Computed values

Calculations on orthorhombic ordered In₀.₆Ga₀.₄As₀.₃P₀.₃Sb₀.₄ [C222] with HSE (remark: doubtful: it includes the strain energy of another functional's geometry) yield a mixing energy relative to In₃Ga₂As₃Sb₂ and In₃Ga₂P₃Sb₂ in the I4̄m2 structure of -0.577 meV per atom.
With GGA-PBEsol, we obtain for monoclinic ordered In₀.₆Ga₀.₄As₀.₁P₀.₅Sb₀.₄ [C2] (remark: doubtful: it relaxed to a cell whose proportions differ from the given one's by over 8%) a mixing energy relative to In₃Ga₂As₃Sb₂ and In₃Ga₂P₃Sb₂ in the I4̄m2 structure of 1.922 meV per atom.